Computed values

Crystal	Space group	System	Theory	Wavenumber of the lowest-lying optical phonon at the Brillouin zone centre (negative if imaginary) [cm⁻¹]
anti-CdI2-type Ti2O	P-3m1	+4.5% shear strain between [11-20] and [1-100]	LDA	144.4